Computed values

Compound & Symmetry & Functional & Electrons per atom (filled shells, Zn 3d) & Band centre from the valence band top (filled shells, Zn 3d) [eV] & Electrons per atom (filled shells, C 2p) & Band centre from the valence band top (filled shells, C 2p) [eV] & Electrons per atom (filled shells, O 2p) & Band centre from the valence band top (filled shells, O 2p) [eV] \\
\hline
C$_2$H$_3$N$_3$O$_4$SZn & P$\bar{1}$, #2 & r2SCAN+rVV10 & 10 & -4.09 & 2.5 & -5.40 & 5.0 & -2.75 \\